DFT results

When K3SbO4 (No. 13) is calculated with HSE06, the theoretical bandgap energy is 3.83 eV.
When Sc2Hf5NbN8 (No. 194) is calculated with r2SCAN, the volume is 11.4 Å³/atom.
We ran r2SCAN on cubic ZrO2 (No. 225) and found that its magnetic moment per atom is 0.00 μB/atom.
We ran DD-RSH-CAM on B5O3N3 (No. 189) and found that its theoretical bandgap energy is 7.36 eV.